DFT results

[r2SCAN+rVV10] Zn2Cd2SSeTe2 [Pmm2] (remark: doubtful: it includes the strain energy of another functional's geometry): mixing energy relative to Cd4SSeTe2 and Zn4SSeTe2 in the Pmm2 structure = 13.76 meV per atom